DFT results

Task: estimate the HSE06 result for Cs6Na2Pb7Sb (Cm) (middle pair) (remark: doubtful: it includes the strain energy of another functional's geometry).
Answer: binding energy E_b of the defect pair (negative for attraction) -0.377 eV

Q: What does PBEsol give for CoGa7N8 (Fmmm) (dopants close together)?
A: The binding energy E_b of the defect pair (negative for attraction) is -0.055 eV.

Q: What does BLYP give for Al25P27Te2 (R3m) (long dopant–dopant distance) (remark: doubtful: it includes the strain energy of another functional's geometry)?
A: The binding energy E_b of the defect pair (negative for attraction) is -0.200 eV.

Task: estimate the optB86b-vdW result for AgFe5Ge2 (Pn-3m) (long dopant–dopant distance) (remark: doubtful: it includes the strain energy of another functional's geometry).
Answer: binding energy E_b of the defect pair (negative for attraction) 0.412 eV

Task: estimate the BLYP result for Au3La3Ni3SbSn5 (P2) (long dopant–dopant distance) (remark: doubtful: it includes the strain energy of another functional's geometry).
Answer: binding energy E_b of the defect pair (negative for attraction) -0.002 eV

Q: What does PBEsol give for Ge23Se (P1) (middle pair) (remark: doubtful: the cells may differ in a second way, such as a distortion that only some of them made, so their differences needn't come from the stated change)?
A: The binding energy E_b of the defect pair (negative for attraction) is -0.240 eV.

Task: estimate the SCAN result for BrC9Si10 (Cm) (dopants close together) (remark: doubtful: it includes the strain energy of another functional's geometry).
Answer: binding energy E_b of the defect pair (negative for attraction) -1.945 eV

Q: What does r2SCAN give for BeZn8Te9 (Cm) (close pair)?
A: The binding energy E_b of the defect pair (negative for attraction) is -0.004 eV.

Task: estimate the PET-MAD-S 1.6+D3(BJ) (machine-learned potential) result for Ag4Cu4Ti2SeS7 (Cm) (middle pair).
Answer: binding energy E_b of the defect pair (negative for attraction) -0.015 eV

Task: estimate the PBEsol result for Ru17Zr (P-6m2) (long dopant–dopant distance) (remark: doubtful).
Answer: binding energy E_b of the defect pair (negative for attraction) 0.195 eV

Task: estimate the rMS-RPBEl result for In5SnSe6 (Cm) (far pair) (remark: doubtful: it includes the strain energy of another functional's geometry).
Answer: binding energy E_b of the defect pair (negative for attraction) 0.720 eV

Task: estimate the r2SCAN+D3(BJ)-ATM result for IMg2S2Te5Zn6 (P1) (dopants close together) (remark: doubtful: it includes the strain energy of another functional's geometry).
Answer: binding energy E_b of the defect pair (negative for attraction) -0.648 eV

Q: What does SOGGA11 give for S7Se4Sn2TeW4 (P1) (dopants close together) (remark: doubtful: it includes the strain energy of another functional's geometry)?
A: The binding energy E_b of the defect pair (negative for attraction) is -0.141 eV.

Task: estimate the HSE06 result for La3Rh18Ga2Si10 (C2) (close pair) (remark: doubtful: it includes the strain energy of another functional's geometry).
Answer: binding energy E_b of the defect pair (negative for attraction) 0.004 eV

Q: What does r2SCAN give for Ag4ClHg2S5Se2Sn2 (P1) (dopants close together) (remark: doubtful)?
A: The binding energy E_b of the defect pair (negative for attraction) is -1.245 eV.

Q: What does HSE06 give for Hf7N8Pd (Cm) (long dopant–dopant distance) (remark: doubtful: it includes the strain energy of another functional's geometry)?
A: The binding energy E_b of the defect pair (negative for attraction) is -0.541 eV.

Task: estimate the HSE06 result for CuPd7Ag10 (P1) (far pair) (remark: doubtful: it includes the strain energy of another functional's geometry).
Answer: binding energy E_b of the defect pair (negative for attraction) 0.105 eV

Task: estimate the OFR2 result for Ga2Li10S7Se (Cm) (dopants close together) (remark: doubtful: it includes the strain energy of another functional's geometry).
Answer: binding energy E_b of the defect pair (negative for attraction) -0.027 eV

Task: estimate the r2SCAN result for Ga4IIn4Te7 (P1) (middle dopant pair) (remark: doubtful: it includes the strain energy of another functional's geometry).
Answer: binding energy E_b of the defect pair (negative for attraction) 0.436 eV

Q: What does r2SCAN give for AuB24Si7 (P1) (long dopant–dopant distance) (remark: doubtful: the reference from which the result counts may be unsound)?
A: The binding energy E_b of the defect pair (negative for attraction) is -0.762 eV.

Q: What does HSE06 give for AuSi7C8 (P1) (middle pair) (remark: doubtful: it includes the strain energy of another functional's geometry)?
A: The binding energy E_b of the defect pair (negative for attraction) is 0.473 eV.

Q: What does TM give for LiSn7Se8 (Fmmm) (close pair) (remark: doubtful: it includes the strain energy of another functional's geometry)?
A: The binding energy E_b of the defect pair (negative for attraction) is 0.243 eV.

Task: estimate the PBEsol result for PdB11Si4 (P1) (far pair) (remark: doubtful: the reference from which the result counts may be unsound).
Answer: binding energy E_b of the defect pair (negative for attraction) -1.795 eV

Q: What does r2SCAN+SOC give for Nb24Te7Br (Pmmm) (middle pair) (remark: doubtful: it includes the strain energy of another functional's geometry)?
A: The binding energy E_b of the defect pair (negative for attraction) is -0.018 eV.